Calculated properties

[HSE06@PBE] BP, (110) film, about 10 Å thick: valence band maximum below the vacuum level = 6.03 eV
[HSE06@PBE] low quartz (SiO2), (0001) slab, d_slab = 9.2 Å: valence band maximum below the vacuum level = 9.79 eV; vs observed: SiO2 (amorphous): ionisation energy 9.4 eV
[DFT-PBE] HfO2 (P42/nmc), (100) surface, 9.0 Å film: valence band maximum below the vacuum level = 5.04 eV
[rev-vdW-DF2] LiInSe2 (Pna21), (010) surface, 4.2 Å film: valence band maximum below the vacuum level = 6.29 eV
[DFT-PBE] MnCd2S3 (Imm2), (010) slab, d_slab = 6.0 Å: valence band maximum below the vacuum level = 4.96 eV
[DFT-PBEsol] Ga3Sb2P (Imm2), (010) slab, d_slab = 12.5 Å: valence band maximum below the vacuum level = 4.52 eV
[HSE06@PBE] Ga2SeS (P-3m1), atomically thin sheet, 2 layers thick: valence band maximum below the vacuum level = 6.05 eV
[HSE06@PBE] GeO2 (Pa-3), (001) surface, 9.5 Å film: valence band maximum below the vacuum level = 8.86 eV
[DFT-PBE] AlBN2 (P3m1), (11-20) slab, d_slab = 7.2 Å: valence band maximum below the vacuum level = 4.96 eV
[DFT-HSE06] BiNaS2 (R-3m), (11-20) slab, d_slab = 12.0 Å: valence band maximum below the vacuum level = 5.27 eV
[rSCAN] Hf2MgO5 (Cmcm), (001) slab, d_slab = 5.2 Å: valence band maximum below the vacuum level = 5.76 eV
[DFT-PBEsol] Sn3HfSe8, atomically thin sheet: valence band maximum below the vacuum level = 5.99 eV
[BLYP] BiNbLi2O6 (R-3), (11-20) slab, d_slab = 10.4 Å: valence band maximum below the vacuum level = 6.92 eV
[HSE06@PBE] wurtzite BN, (11-20) slab, d_slab = 7.6 Å: valence band maximum below the vacuum level = 7.53 eV
[DFT-r2SCAN] tetragonal zircon VBiO4 (I41/amd), (110) slab, d_slab = 10.3 Å: valence band maximum below the vacuum level = 7.90 eV
[HSEsol] Hf2TeSeS2, atomically thin sheet: valence band maximum below the vacuum level = 5.95 eV
[DFT-HSE06] beta-PtI2, (010) slab, d_slab = 8.5 Å (remark: doubtful: the step to a band edge, which was taken from another method's bands, may not hold here): valence band maximum below the vacuum level = 5.77 eV
[DFT (LDA)] SnBiSbTe4, sheet: valence band maximum below the vacuum level = 5.35 eV
[revPBE] InBPAs (P3m1), (11-20) slab, d_slab = 7.4 Å: valence band maximum below the vacuum level = 4.66 eV
[DFT-HSE06] Al3ScO6 (P-3m1), (10-10) slab, d_slab = 8.2 Å: valence band maximum below the vacuum level = 7.36 eV
[HSE06@PBE] Ga2InN3 (Cmc21), (100) slab, d_slab = 5.0 Å: valence band maximum below the vacuum level = 6.75 eV
[PBE0@PBE] N-melilite (Y2Si3N4O3), (100) slab, d_slab = 3.8 Å: valence band maximum below the vacuum level = 6.31 eV
[DFT (LDA)] ZrHfO4 (P21/m), (010) slab, d_slab = 5.4 Å: valence band maximum below the vacuum level = 5.96 eV
[HSE06+D3(BJ)] rock-salt LiCl (Fm-3m), (110) surface, 7.2 Å film: valence band maximum below the vacuum level = 7.76 eV